DFT results

hybrid DFT (HSE06) gives the N_O–Ge_Ga pair in beta-gallium oxide (C2/m) (charge +1, spin 1/2, on the Ga site with 4 O at a mean 1.84 Å and the O site with 3 Ga at a mean 1.87 Å, about C1 symmetry, nucleus: Ga with 4 O at 1.82 to 1.87 Å, 3.39 Å from the atom with the most spin) (remark: the isotropic part lacks core polarization) a ⁶⁹Ga isotropic hyperfine coupling of -7.79 MHz and a b(⁶⁹Ga) (axial hf term, A∥ = a + 2b) of 0.40 MHz. DD-RSH-CAM predicts that Se on O's site in YAG (Y3Al5O12) (Ia-3d) (remark: the host's gap may be too wide) has an E(4+/2+) - E_VBM of 3.17 eV, an E_CBM - E(4+/2+) of 4.91 eV, an E(2+/0) - E_VBM of 3.32 eV and an E_CBM - E(2+/0) of 4.76 eV. DFT (r2SCAN) predicts that Bi_Cu in copper dialuminide (CuAl2) (I4/mcm) has a Bader charge on Bi of -1.35 e, a Bi magnetic moment of 0 Bohr magnetons, a trace of the relaxation volume tensor of 28.7 Å^3, a shortest Bi-Cu interatomic distance of 2.54 Å and a shortest Bi-Al interatomic distance of 2.86 Å. LAK on r²SCAN geometries gives an O atom (bonded to 4 Zn; 2.75 Å from the defect) at an O vacancy with one H 2.5 Å away (charge -1; as H on metal; the missing O was bonded to 1 Ga and 2 Zn; the metals nearest to the vacant site are Zn at 1.3 Å, Ga at 1.7 Å, Ga at 2.8 Å, Zn at 2.9 Å and Zn at 3.4 Å) in amorphous oxide with a metal composition of In:Ga:Zn = 1:3:6 (remark: such values missed their lab check; a learned potential made the glass; metals trap two of the electrons, and in HSE06 such forms are almost never as stable as charge +1) a nuclear quadrupole coupling constant C_Q of ¹⁷O of 2.62 MHz. r²SCAN+rVV10 gives the band of the Ge-H stretch of GeH bonded to three Si (one mode per cell) at the reacting site after the step SnH4(g) → SnH3* + H* (at neighbouring atoms of two dimers in one row (bare Ge and bare Ge)) on bare silicon (001) surface with a 2×1 reconstruction (slab model with a cell area of 2.4 nm²) (remark: the product may have lower forms) a ν̃_harm of 2056 cm^-1, an anharmonic vibrational frequency in the Morse approximation of 1975 cm^-1 and a harmonic band position after H → D exchange of 1463 cm^-1. RPBE on r²SCAN geometries gives Al_Ir in iridium monosilicide (IrSi) (Pnma) (chemical-potential range limited by precipitation of the pure elements or by vacancies forming spontaneously, without other compounds as competing phases) (remark: not checked against measurements) an Al impurity formation energy in the Ir-rich limit, referenced to bulk Al of 0.34 eV and an Al impurity formation energy in the Si-rich limit, referenced to bulk Al of -0.99 eV. DFT (r2SCAN) predicts that Sb at the bcc Mo Σ3(110) twist grain boundary (solute on the roomiest Mo site, 0.84 nm² of boundary per solute atom) (remark: this method missed its lab check) has an energy change on moving the solute from a substitutional site in bulk Mo to the segregation site of -0.13 eV. hybrid DFT (HSE06) predicts that C on O's site next to Sr on Hf's site in HfZrO4 (Pc) (polar orthorhombic phase, Hf and Zr in alternate (001) planes, charge +1, spin 1/2, on the O site with 2 Hf and 2 Zr at a mean 2.19 Å, about C1 symmetry) (remark: this charge is never the stable one) has a spin population summed over all C atoms of 0.56 electrons, a spin population summed over all Hf atoms of 0.06 electrons, a spin population summed over all O atoms of 0.27 electrons, a spin population summed over all Sr atoms of 0.00 electrons and a spin population summed over all Zr atoms of 0.11 electrons. r²SCAN+rVV10 gives La-Mo co-doped m-Hf0.5Zr0.5O2 (P21/c), 12.5 cat% La and 6.25 cat% Mo (stress-free, Hf13Zr13La4Mo2O64 SQS supercell, one configuration) (remark: the monoclinic phase is strongly distorted) an effective coordination number of molybdenum of 5.3, an average first-shell bond length of Mo of 1.892 Å, an effective coordination number of oxygen of 2.9 and an average first-shell bond length of O of 2.104 Å. rev-vdW-DF2 predicts that MoO2Cl2 on clean Ag(111) (molecular adsorption, coverage 0.87 nm⁻²) (remark: the same calculation in r2SCAN+rVV10 missed its lab check) has an electronic adsorption energy ΔE_ads, exothermic negative of -0.52 eV. r²SCAN on r²SCAN+rVV10 geometries gives an N atom (in C6H18N3Sn; bonded to 2 C and Sn, and to Cu of the surface) of reacted Sn(NMe2)4 (split into C6H18N3Sn (on Cu) and C2H6N (on Cu)) on bare (100)-oriented copper surface (adsorbed at a surface density of 0.99 × 10¹⁴ per cm²) (remark: other products may be lower) a Q_Bader of N (ground state) of -1.22 e, a final-state partial charge on N from Bader analysis, including the charge of the core hole of -1.18 e and a ΔN_Bader of the adsorbate (core-hole state minus ground state, overestimates charge transfer) of 0.65. r²SCAN on HSE06 geometries predicts that the Zr_Al–Sc_Al pair in aluminum nitride (AlN) (charge -1, spin 1, about Cs symmetry, nucleus: N with 2 Al at 1.80 Å, 1 Zr at 2.09 Å and 1 Sc at 2.12 Å, 2.09 Å from the atom with the most spin) (remark: in a test radical the isotropic part was over 25% off the all-electron value) has an isotropic part of the nitrogen-14 hyperfine tensor of -0.59 MHz and an axial part b of the ¹⁴N hyperfine interaction (A∥ = a_iso + 2b) of -0.84 MHz. hybrid DFT (HSE06) predicts that Ar_i in ordered inverse spinel zinc orthostannate (P4122) has a shortest Ar–O bond length, q = 0 of 2.31 Å. rev-vdW-DF2 predicts that the band of the N-H stretch of weakly hydrogen-bonded NH bonded to two Si (one mode per cell) at the reacting site after the step O-H* + SiMe3(NMe2) → O-SiMe3* + HNMe2 on (0001)-oriented β-Si3N4 with 6.0 OH and 6.0 NH surface species per nm² (slab model with a cell area of 1.5 nm²) (remark: the product may have lower forms) has a ⟨d⟩ of the stretching bonds of 1.022 Å. DFT (r2SCAN) gives a Ga atom (with a share of the trapped electrons; neighbours O at 1.84, 1.91 and 2.04 Å; nearest metal Zn at 2.41 Å; 4.08 Å from the defect) at interstitial H (charge -1; as a hydroxyl; nearest metals Zn at 2.2 Å, Ga at 2.5 Å, Zn at 2.5 Å, Zn at 2.7 Å and Ga at 3.0 Å) in amorphous Ga-Zn oxide (Ga:Zn = 1:1) (remark: such values missed their lab check; a learned potential made the glass; metals trap two of the electrons) a C_Q (e²qQ/h) of ⁷¹Ga of -26.2 MHz and a ηQ of 0.88. r²SCAN+rVV10 predicts that the etch step SF6(g) → 2 F (each on 2 Hf) + SF4 (on 1 O), with the surface's O-Hf formed, and Hf-O parted (SF6 breaking its S-F bond) on clean (001)-oriented slab of monoclinic HfO2 (in-plane supercell area: 1.06 nm2) (remark: the surface is metastable, as it has a lower form) has a Bader charge of the reacting Hf at the TS of 2.74 e, a Bader charge of the reacting O at the TS of -1.02 e, a Bader charge of the reacting S at the TS of 3.52 e and a Bader charge of the reacting F at the TS of -0.72 e. r²SCAN+rVV10 predicts that a cluster of 4 rhenium atoms on adsorbate-free CoSi2(111) whose surface is a Si-Co-Si trilayer (energetically preferred 3D or upright adsorption geometry) has a shortest Re-Re internuclear distance in the cluster of 2.43 Å, a d_min(Si_surf) of 2.40 Å, a Bader charge transfer from the cluster to the support (positive when the cluster loses electrons) of -0.43 e, a net spin magnetization of the cluster by Hirshfeld partitioning of 0.0 Bohr magnetons and an E_adh, frozen free-cluster reference (positive = bound) of 17.77 eV. DFT-PBEsol predicts that Mn-segregated Mo(110)/wz-AlN(000-1) coincidence interface, N-terminated (one solute per 0.84 nm² of interface, lattice-matched at 6:5 surface cells with a 19.5° twist, mismatch strain of 1.4% and -0.6% taken up by AlN) (remark: not checked against measurements; an idealized interface, with no sites tried inside the AlN) has an E_seg,min (from a bulk Mo substitutional site, negative if bound) of -0.41 eV. DFT (r2SCAN) predicts that the V_O–P_Ge pair in hexagonal germanium dioxide (charge -1, C1 symmetry, local vibrational mode: the 3rd highest of 7, mostly of atoms other than the defect's P, in a phonon gap) (remark: its lab check passed, but had no case like this) has a ν_harm of 678 cm^-1 and an ω_harm (¹⁶O→¹⁸O, one O at 1.58 Å from defect P) of 662 cm^-1. ωB97M-V/SMD//B3LYP-D4 predicts that the wet-etch reaction in which aqueous HF2⁻ breaks the Si-Si bond of silicon modeled as a Si(SiH3)(OH)2-SiH3 cluster (4 extra explicit H2O, [etchant] = 1 M, associative pathway) (remark: this method missed its lab check) has an effective activation Gibbs energy at 25 °C (maximum rise above the lowest preceding minimum, reactants included) of 48.1 kJ mol⁻¹, a log₁₀(k_TST/s⁻¹) per bond (25 °C, [etchant] = 1 M) of 4.4 and a log_10 of the second-order transition-state theory rate constant per bond in M⁻¹ s⁻¹ (25 °C, dilute limit) of 4.4. r²SCAN-D4//ωB97X-D3(BJ) predicts that the bimolecular gas-phase exchange Ir(CH3)F5 + Al(CH3)3 → Ir(CH3)2F4 + Al(CH3)2F (remark: not checked against measurements; strong spin-orbit coupling is left out) has a ΔH_rxn at 298 K of -241.9 kJ mol⁻¹. ωB97M-V/SMD//B3LYP-D4 predicts that the aqueous cleavage of the Si-O bond of SiF3-OSiH3 (a cluster model of SiO2) by H2SO4 (3 further explicit waters, etchant at 1 mol/L, its parts already together, associative path) (remark: this method missed its lab check) has a relative Gibbs energy of TS1 (Si-O formation, 25 °C, separated reactants taken as zero) of 37.3 kJ mol⁻¹ and a free-energy difference at 25 °C (first intermediate, an adduct, minus separated reactants) of 35.9 kJ mol⁻¹. DFT (r2SCAN) gives the Si_Ga–In_Ga pair in gallium nitride (GaN) (charge +1, atom: In with 4 N at 2.10 to 2.15 Å, part of the defect) a QTAIM atomic charge of In in the ground state of 1.55 e. r²SCAN on r²SCAN+rVV10 geometries predicts that a free-standing (101) film of 6 cation layers cut from tetragonal (P42/nmc) ZrO2 (indexed on a 3.6 × 3.6 × 5.2 Å cell, bare, doped with 1 Zn for Zr and 1 O vacancy per 45 Å² cell, dopants in the second cation layer) (remark: the same calculation in r2SCAN+rVV10 missed its lab check; the doped film is only metastable with the dopants in the middle; includes a rearrangement of a face with the dopants in the middle) has an energy of segregation from the centre of the film (negative if favourable) of -1.078 eV per Zn. RPBE//rev-vdW-DF2 predicts that SiHF2 adsorbate on the Si-terminated (021) surface of ZrSi2 (axis setting c < a < b) (remark: the same calculation in rev-vdW-DF2 missed its lab check) has a formation energy (gas-phase references: HF, SiH4, H2) of -2.62 eV. r²SCAN+rVV10 gives a gain peak (mostly the O-H stretch of weakly hydrogen-bonded OH bonded to Si; the higher in wavenumber of 2 such) in the infrared difference spectrum (after less before, reacting groups only, field normal to the surface, 20 cm-1 line width) of the step Mg-O-H* + HfCl4 → Mg-O-HfCl3* + HCl (earlier: MgCp2 binds at O-H and loses Cp as CpH, then H2O replaces the grafted group's Cp with OH, releasing CpH) on (101)-oriented alpha-cristobalite SiO2 with 4.9 Q3 Si-OH surface sites per nm² (slab model with a cell area of 1.6 nm²) (remark: not checked against measurements; other bonds also changed, which the equation doesn't show; the product may have lower forms) an IR band strength gained per cell, quoted for a single line with the same peak height of 2.8 km/mol. transition-state theory on HSE06-D3(BJ)//r²SCAN+rVV10 predicts that the etch step (*Ge)2(*GeH)Ge(NH2) + HCl(g) → (*Ge)2GeCl(NH2) + *GeH2 (HCl breaking the Ge-Ge dimer bond) on Ge(100)-2×1 with the dangling bond of every dimer atom saturated by one H (lateral cell size: 1.28 nm²) (remark: r2SCAN+rVV10 missed its lab check on barriers; a higher saddle may lie on the way) has a log10 of the forward rate per vacant site (s⁻¹) from the gas at a reactant partial pressure of 1 Torr and 250 °C of -5.6 and a log10 of the forward rate per vacant site (s⁻¹) from the gas at a reactant partial pressure of 1 Torr and 600 °C of -2.2. TASK gives interstitial O in the near-interface region of the Al2SiO5/GaN(0001) system (4.6 Å into amorphous Al2SiO5 from interface 2 (N face, (000-1), of GaN against Al2SiO5), bonded to 2 Al + 1 O at charge 0 and to 2 Al at charge -2) (remark: one site in one model; a metastable level in HSE06; includes a wider rearrangement of the stack; the defect moves or rebonds away from this site; its depth differs with its charge; the same calculation in HSE06 missed its lab check) an energy of the -1/-2 transition level relative to the valence-band edge of GaN of 0.12 eV. hybrid DFT (HSE06) gives O-site N near the a-Al2O3/a-InGa3Zn2O8 interface (6.3 Å into the amorphous InGa3Zn2O8 from interface 1, at a site bonded to 1 Ga + 2 In + 1 Zn, Fermi level at the VBM of amorphous InGa3Zn2O8, against N2 molecules and O2 molecules) (remark: one site in one model; not converged with the cell's size; not checked against measurements) a defect formation energy E_f for q = +1 of 2.46 eV. RPBE gives a single titanium adatom at an A-type step, with its square microfacet, on Mg(0001) (remark: the same calculation in r2SCAN+rVV10 missed its lab check on barriers; the adatom is metastable, as it's lower once it enters or rearranges the surface) an activation energy for adatom hopping on the upper terrace of 0.066 eV, a diffusion barrier for hopping along the lower step edge of 0.310 eV, an activation energy for hopping down over the step edge, starting at the upper edge of 0.538 eV, an ES barrier for descent by hopping, E_saddle(step) − E_saddle(terrace) of 0.363 eV, a step-descent barrier by exchange, from the upper step edge of 0.000 eV and an EES (exchange), descent saddle relative to terrace saddle of -0.175 eV. r²SCAN ΔSCF on r²SCAN+rVV10 geometries gives a surface Zn atom (bonded to 3 O, and to Cl of the adsorbate; 0.2 Å below the adsorbate-free surface's top heavy atom) beside the adsorbed product of the step Si2Cl6 → SiCl3* + SiCl3* (SiCl3 = trichlorosilyl) on adsorbate-free wurtzite-type ZnO(10-10) (adsorbed at a surface density of 0.75 × 10¹⁴ per cm²) (remark: its lab check passed, but had no case like this; its calibration, in a metal, may not carry over; the product may have lower forms) a binding energy Eb of the zinc 2p3/2 level with respect to the vacuum level of the surface without adsorbates (calibrated to one measured line) of 1026.94 eV. hybrid DFT (HSE06) predicts that Al_La in hexagonal lanthanum oxide (P-3m1) (remark: r2SCAN misplaces the host's 4f levels; the carriers may be the host's own; a charge may not be stable; the host's gap may be too narrow) has an E(3+/2+) - E_VBM of 0.50 eV, an E_CBM - E(3+/2+) of 4.74 eV, an E(2+/0) - E_VBM of 1.08 eV and an E_CBM - E(2+/0) of 4.15 eV.